First-principles data

At the HISS level, CaTe in P63/mmc (remark: without LO-TO splitting) shows a highest-frequency Γ mode without LO–TO splitting of 255 cm^-1. At the OFR2 level, Sr2Pd in I4/mcm (remark: doubtful: it includes the strain energy of another functional's geometry) shows a ΔH_f of -0.4 eV per atom. According to GGA-PBEsol, Lu₂SbTe in #160 has a θ_D from the mean sound velocity of 220.8 K. At the GGA-PBEsol level, Sc3VP4 in P3m1 shows a density of states within about 0.2 eV of the Fermi energy of 0.358 states/eV per atom, a Voigt–Reuss–Hill shear modulus of 73.06 GPa, a VRH Young's modulus of 181.6 GPa, a C11 of 185.3 GPa, a C12 of 65.29 GPa and a C13 of 87.18 GPa. According to r²SCAN, Hg₃STe₂ in #44 has a cell volume per atom of 32 A^3/atom. According to vdW-DF-cx, the Mo-Cr compound MoCr₅ in #12 has a density of states within about 0.2 eV of the Fermi energy of 0.701 states/eV per atom. According to rVV10, ZrTe2 in P63mc (remark: without LO-TO splitting) has a highest-frequency Γ mode without LO–TO splitting of 208 cm^-1. At the r²SCAN level, In3Al2P4N in Imm2 (remark: doubtful) shows an orientation-averaged phonon thermal conductivity at 300 K of 15.83 W m-1 K-1 and a mean phonon thermal conductivity κ_ph at 300 K, excluding phonon-isotope scattering of 15.86 W m-1 K-1. At the r²SCAN level, In3Al5P6As2 in R3m (on the lattice of In3Al5P6Sb2) shows a computed minimum direct energy gap of 1.165 eV. According to SOGGA, K2Li2SnSe4 in C2/m (remark: without LO-TO splitting) has a highest-frequency Γ mode without LO–TO splitting of 432 cm^-1. At the vdW-DF3-opt1 level, Sc2Br4ICl in Cm shows a computed minimum direct energy gap of 2.654 eV. At the r²SCAN level, GaPS₂TeSe in #1 (cell parameters taken from AlPS₂TeSe) shows a mean nearest-neighbour distance of 2.196 Å and a ⟨d_NN⟩ (Ga site, 4-fold coordination) of 2.420 Å.